Simulation summary

Crystal; Case; Method; Remark; Result
initially bare Al(111), then modified (added Cl: 1.2 per nm²); recoil ejection of Cl from the surface, kick along the outward normal to the Cl atom, which has 1 Cl-Al bond to the surface and is outermost, 0.83 nm² cell at 0 K; DFT-r2SCAN; this method missed its lab check on differences between elements' cohesive energies; neutral Cl removal energy at frozen geometry 3.54 eV
H-covered Si(110) (one H on each first-layer Si) after incorporating 2.4 HCl units per nm² of surface; recoil ejection of Cl from the surface, Cl recoil perpendicular to and away from the surface, site 1.01 Å below the outermost atom, 1 Cl–Si surface bond, cell area 1.25 nm², 0 K; HSE06 on r²SCAN geometries; the same calculation in r2SCAN missed its lab check on differences between elements' cohesive energies; neutral Cl removal energy at frozen geometry 4.56 eV
Mo(110), with half a layer of O in threefold hollows (2×1), then modified (added Cl: 3.6 per nm²); recoil ejection of Cl from the surface, kick along the outward normal to the Cl atom, which has 3 Cl-Mo bonds to the surface and is outermost, 1.12 nm² cell at 0 K; RPBE on r²SCAN geometries; the same calculation in r2SCAN missed its lab check on differences between elements' cohesive energies; neutral Cl removal energy at frozen geometry 3.48 eV
bare TiN(111), ending in Ti; recoil ejection of Ti from the surface, T = 0 K, cell area A = 0.93 nm², outward recoil ⊥ surface, outermost Ti bound to 3 substrate N atoms; PBEsol on r²SCAN geometries; "not checked against measurements; the free atom's calculated spin isn't the real one's"; neutral Ti removal energy at frozen geometry 8.07 eV
HF-modified a-HfO₂ (0.8 HF per nm² added to the bare surface); recoil ejection of F from the surface, F recoil perpendicular to and away from the surface, site 0.21 Å below the outermost atom, 1 F–Hf surface bond, cell area 1.19 nm², 0 K; DFT-r2SCAN; "not checked against measurements; a learned potential made the glass"; neutral F removal energy at frozen geometry 7.22 eV
4H-SiC(0001), with one H on each top Si atom; recoil ejection of SiH from the surface, kick 25° from the outward normal at a random open azimuth to the group SiH as a whole, which has 3 Si-C bonds to the surface and whose Si lies 1.49 Å below the highest atom, 0.98 nm² cell at 0 K; PBEsol on r²SCAN geometries; not checked against measurements; unrelaxed binding energy of SiH (cost of removal as a neutral unit, all atoms fixed) 10.71 eV
rearranged form of fluorinated β-Ga2O3(010), with terminal F and bridging F; recoil ejection of O from the surface, θ = 25° from the outward normal, φ random over open azimuths, O with 3 O-Ga surface bonds sitting 1.75 Å beneath the highest atom, 1.37 nm² cell, T = 0 K; RPBE on r²SCAN geometries; not checked against measurements; neutral O removal energy at frozen geometry 7.02 eV
originally bare monoclinic ZrO₂(1̄11) on which O has been replaced by 2 Cl at 5.3 per nm²; recoil ejection of ZrCl3 from the surface, 1.33 nm² cell, 0 K, initial velocity along the outward normal given to the whole ZrCl₃ unit, which is anchored by 3 Zr-Cl bonds and whose Zr sits 1.59 Å below the top atom; RPBE on r²SCAN geometries; not checked against measurements; unrelaxed binding energy of ZrCl₃ (cost of removal as a neutral unit, all atoms fixed) 4.97 eV
initially bare diamond(100), with symmetric dimers (2×1), then modified (added F: 7.9 per nm²); recoil ejection of F from the surface, fluorine at the very top of the slab, attached through 1 F–C bond, recoiling perpendicularly outward, 0 K, 1.01 nm² cell; RPBE on r²SCAN geometries; the same calculation in r2SCAN missed its lab check on differences between elements' cohesive energies; neutral F removal energy at frozen geometry 4.88 eV
GaN(101̄0) terminated by one F per surface Ga atom and one H per surface N atom; recoil ejection of H from the surface, H recoil perpendicular to and away from the surface, site 0.65 Å below the outermost atom, 1 H–N surface bond, cell area 0.99 nm², 0 K; PBEsol on r²SCAN geometries; not checked against measurements; neutral H removal energy at frozen geometry 5.35 eV
a-Al₂O₃ with OH (reconstructed), OH → Br at 0.9 nm⁻²; recoil ejection of Br from the surface, Br recoil perpendicular to and away from the surface, site 0.55 Å below the outermost atom, 1 Br–Al surface bond, cell area 1.11 nm², 0 K; HSE06 on r²SCAN geometries; "not checked against measurements; a learned potential made the glass"; neutral Br removal energy at frozen geometry 4.92 eV
bare a-InGaZnO₄ modified by 2:1 F-for-O replacement (7.7/nm²); recoil ejection of ZnF from the surface, kick along the outward normal to the group ZnF as a whole with ligands that it shared with its neighbours, which has 1 Zn-O, 3 Zn-F and 1 F-Ga bonds to the surface and whose Zn lies 1.01 Å below the highest atom, 1.16 nm² cell at 0 K; RPBE on r²SCAN geometries; "not checked against measurements; a learned potential made the glass"; unrelaxed binding energy of ZnF (cost of removal as a neutral unit, all atoms fixed) 6.58 eV